DFT results

- Ir(EtCp)(chd) adsorbed on Ir(111) precovered with 1.2 (EtCp) per nm², 1.61 nm² cell, chd: 1,3-cyclohexadiene: rev-vdW-DF2 smallest bond length between C of the adsorbate and Ir of the surface 2.23 Å, smallest bond length between H of the adsorbate and Ir of the surface 1.83 Å, max. C-C bond length (adsorbate) 1.54 Å, longest intra-adsorbate Ir-C bond length 2.30 Å, d_C–H of the adsorbed species 1.23 Å